DFT results

Crystal & Case & Theory & Remark & Result \\
\hline
surface reaction SiH4_ad → SiH3_ad + H_ad on Si-terminated NbSi2(10-12) in the presence of 16.9 coadsorbed Nb per nm² & lateral cell area: 1.53 nm² & optB88-vdW//rev-vdW-DF2 & the same calculation in rev-vdW-DF2 missed its lab check on clean surfaces' barriers; the surface itself rearranges; counts from the reactant's rearranged layer; the layer is metastable & transition-state energy relative to the gas-phase reactant -2.18 eV \\
elementary reaction MoBr4* → MoBr3* + Br* on Si-terminated MoSi2(112) (tetragonal phase) at a preadsorbed Si coverage of 16.9 nm⁻² & lateral cell area: 1.24 nm² & optB88-vdW//rev-vdW-DF2 & the same calculation in rev-vdW-DF2 missed its lab check on clean surfaces' barriers; the layer has a lower arrangement that the search missed; the saddle has no imaginary mode on a rigid slab; the surface itself rearranges; counts from the reactant's rearranged layer & transition-state energy relative to the gas-phase reactant -2.95 eV \\
elementary step SiF(CH3)3* + * → SiF(CH3)2* + CH3* on Pt(111) & - & RPBE//rev-vdW-DF2 & - & transition-state energy relative to the gas-phase reactant 1.76 eV \\
reaction Ni(dmap)2* → Ni(dmap)* + dmap* on Ni/Si-terminated NiSi(111) precovered with 5.2 Cl per nm² & 1.54 nm² cell, dmap: 1-dimethylamino-2-propoxide & RPBE//rev-vdW-DF2 & the layer rearranges into a higher form than its reference, and a lower one may exist; the search may have missed a lower arrangement of the layer; a lower path may have been missed; the top lies below the separated reactants or products & transition-state energy relative to the gas-phase reactant 0.30 eV \\
the reaction RhCp(CO)2* → Rh(CO)2* + (Cp)* on Rh(211) precovered with 7.9 NH per nm² & 1.78 nm² cell & rev-vdW-DF2 & this method missed its lab check on clean surfaces' barriers & transition-state energy relative to the gas-phase reactant -1.94 eV \\
reaction Ru(CH2CHCHCH2)(PhEt)* → Ru(cyclo[C(CH2CH2)CHCHCHCHCH])(CH2CHCHCH2)* + H* on Ru(10-15) precovered with 11.8 H per nm² & 1.69 nm² cell, PhEt: ethylbenzene & RPBE//rev-vdW-DF2 & - & transition-state energy relative to the gas-phase reactant 1.55 eV \\
the reaction N2H4* → 2 NH2* on Mo(321) precovered with 12.6 NH per nm² & 1.11 nm² cell & rev-vdW-DF2 & this method missed its lab check on clean surfaces' barriers; the barrier may be too high, as the path starts above the reactants' lowest state; any barrier to entering the layer is left out & transition-state energy relative to the gas-phase reactant -0.59 eV \\
surface step Al(C2H5)3(ads) → Al(C2H5)2(ads) + C2H5(ads) on Al/Ir-terminated IrAl(110) with a preadsorbed Cl coverage of 6.8 nm⁻² & lateral cell area: 1.02 nm² & rev-vdW-DF2 & this method missed its lab check on clean surfaces' barriers; any barrier to entering the layer is left out; the saddle is mainly another motion than the bond's breaking & transition-state energy relative to the gas-phase reactant -0.99 eV \\
the reaction Ni(EtCp)2* → Ni(EtCp)* + (EtCp)* on Al/Ni-terminated NiAl(110) precovered with 11.0 H per nm² & 1.64 nm² cell & RPBE//rev-vdW-DF2 & any barrier to entering the layer is left out & transition-state energy relative to the gas-phase reactant 1.60 eV \\
Co(CO)3(NO)* dissociation to Co(CO)3* and NO* on Al–Co-terminated CoAl(110) with an adlayer of 14.3 Al atoms nm⁻² & lateral cell area: 0.91 nm² & r2SCAN+rVV10//rev-vdW-DF2 & the same calculation in rev-vdW-DF2 missed its lab check on clean surfaces' barriers; the surface itself rearranges; only an estimate, as no saddle converged; the slab's lower magnetic state isn't used & transition-state energy relative to the gas-phase reactant -2.74 eV \\
SiH2Cl2(ads) → SiH2Cl(ads) + Cl(ads) on WSi2(112) (tetragonal, Si termination, O precoverage 12.9 nm⁻²) & lateral cell area: 1.24 nm² & r2SCAN+rVV10//rev-vdW-DF2 & the same calculation in rev-vdW-DF2 missed its lab check on clean surfaces' barriers; the barrier may be too high, as the path starts above the reactants' lowest state; the surface itself rearranges; the layer rearranges into a higher form than its reference, and a lower one may exist; may include a further rebuilding of the surface & transition-state energy relative to the gas-phase reactant 1.87 eV \\
MoO2Cl2* scission to MoO2Cl* + Cl* on Si-terminated Mo3Si (110) precovered by 7.4 Cl nm⁻² & lateral cell area: 1.35 nm² & optB88-vdW//rev-vdW-DF2 & the same calculation in rev-vdW-DF2 missed its lab check on clean surfaces' barriers; the barrier may be too high, as the path starts above the reactants' lowest state; the layer rearranges into a higher form than its reference, and a lower one may exist; the saddle is mainly another motion than the bond's breaking & transition-state energy relative to the gas-phase reactant 0.59 eV; ΔETS relative to the clean surface (gas-phase reference for both) 3.22 eV \\
reaction Si2H6* → 2 SiH3* on Ni-terminated δ-Ni2Si(100) (axes b < a < c) precovered with 2.9 PF3 per nm² & lateral cell area: 1.05 nm² & rev-vdW-DF2 & this method missed its lab check on clean surfaces' barriers; the barrier may be too high, as the path starts above the reactants' lowest state; the saddle has no imaginary mode on a rigid slab; the layer rearranges into a higher form than its reference, and a lower one may exist; the barrier may be too low, as DFT didn't follow the whole path; an earlier saddle may be higher & transition-state energy relative to the gas-phase reactant -1.85 eV \\
the reaction Co(CH2CHCH2)(CO)3* → Co(CO)3* + CH2CHCH2* on Co/Si-terminated CoSi2(110) & - & r2SCAN+rVV10//rev-vdW-DF2 & the same calculation in rev-vdW-DF2 missed its lab check; the path may rise further; only an estimate, as no saddle converged; further bonds break past the saddle & transition-state energy relative to the gas-phase reactant -0.50 eV \\
the reaction Al(N(CH3)2)3* → Al(N(CH3)2)2* + N(CH3)2* on Al-terminated θ-CuAl2(001) precovered with 21.9 Cu per nm² & 1.83 nm² cell & r2SCAN+rVV10//rev-vdW-DF2 & the same calculation in rev-vdW-DF2 missed its lab check on clean surfaces' barriers; the layer has a lower arrangement that the search missed; the surface itself rearranges; the layer rearranges into a lower form than its reference; the layer is metastable & transition-state energy relative to the gas-phase reactant -2.89 eV; ΔETS relative to the clean surface (gas-phase reference for both) -1.06 eV \\
the reaction SiH4* → SiH3* + H* on Si-terminated TaSi2(10-12) precovered with 6.5 I per nm² & 1.53 nm² cell & r2SCAN+rVV10//rev-vdW-DF2 & the same calculation in rev-vdW-DF2 missed its lab check on clean surfaces' barriers; the barrier may be far too high, as the path may not begin at the reactant's lowest pose; the surface itself rearranges; the layer rearranges into a higher form than its reference, and a lower one may exist; the search may have missed a lower arrangement of the layer; getting through the layer probably has a higher barrier & transition-state energy relative to the gas-phase reactant 0.80 eV \\
reaction Si3H8* → SiH3SiH2SiH2* + H* on Si-terminated MnP-type RhSi(011) (axes b < a < c) precovered with 4.4 CH2CHCH2 per nm² & lateral cell area: 1.58 nm² & RPBE//rev-vdW-DF2 & the layer rearranges into a higher form than its reference, and a lower one may exist & transition-state energy relative to the gas-phase reactant 2.72 eV \\
the reaction SiI3OCH(CH3)2* → CH3CH(CH3)O* + SiI3* on Si/Ti-terminated Ti5Si3(0001) & - & r2SCAN+rVV10//rev-vdW-DF2 & the same calculation in rev-vdW-DF2 missed its lab check; run without spin, with rev-vdW-DF2's change with spin added; the program warned about an electronic state; it probably has a faster way to split; further bonds break past the saddle & transition-state energy relative to the gas-phase reactant -2.64 eV \\
reaction Sc(N(CH3)2)3* → Sc(N(CH3)2)2* + N(CH3)2* on Al/Sc-terminated Al3Sc(111) precovered with 15.3 Al per nm² & lateral cell area: 2.03 nm² & optB88-vdW//rev-vdW-DF2 & the same calculation in rev-vdW-DF2 missed its lab check on clean surfaces' barriers; the surface itself rearranges; only an estimate, as no saddle converged & transition-state energy relative to the gas-phase reactant -3.94 eV; ΔETS relative to the clean surface (gas-phase reference for both) -1.83 eV \\
the reaction Al(CH3CH(CH2)CH3)2(Cp)* → Al(CH3CH(CH2)CH3)(Cp)* + CH3CH(CH2)CH3* on Al/Ru-terminated RuAl(110) & - & rev-vdW-DF2 & this method missed its lab check; the barrier may be too low, as DFT didn't follow the whole path & transition-state energy relative to the gas-phase reactant -2.83 eV \\
the reaction AlH3(N(CH3)3)* → AlH3* + N(CH3)3* on Ir(111) precovered with 6.8 Cl per nm² & 1.03 nm² cell & r2SCAN+rVV10//rev-vdW-DF2 & the same calculation in rev-vdW-DF2 missed its lab check on clean surfaces' barriers; only an estimate, as no saddle converged & transition-state energy relative to the gas-phase reactant -3.19 eV \\
reaction Hf(N(CH3)2)3(Cp)* → Hf(N(CH3)2)2(Cp)* + N(CH3)2* on Si-terminated HfSi(210) (axes b < c < a) & - & RPBE//rev-vdW-DF2 & DFT didn't follow the whole path & transition-state energy relative to the gas-phase reactant 1.17 eV \\
CH2CCH2* dissociation to CH2CCH* + H* at the (0001) surface of cobalt & - & rev-vdW-DF2 & this method missed its lab check; the saddle is mainly another motion than the bond's breaking & transition-state energy relative to the gas-phase reactant -1.56 eV \\
SiH2I2* dissociation to SiH2I* and I* on the Co/Si-terminated CoSi(100) surface at a preadsorbed Cl coverage of 8.5 nm⁻² & lateral cell area: 1.17 nm² & RPBE//rev-vdW-DF2 & the saddle has no imaginary mode on a rigid slab; the surface itself rearranges; the layer rearranges into a higher form than its reference, and a lower one may exist; the barrier may be too low, as DFT didn't follow the whole path & transition-state energy relative to the gas-phase reactant 4.02 eV \\